First-principles data

Ta at the Σ17 (530)/[001] STGB of body-centered cubic Mo, one solute atom per 0.87 nm² by DFT-PBEsol (remark: the same calculation in r2SCAN missed its lab check) → lowest segregation energy, referenced to a substitutional site in bulk Mo (negative values favour segregation) -0.08 eV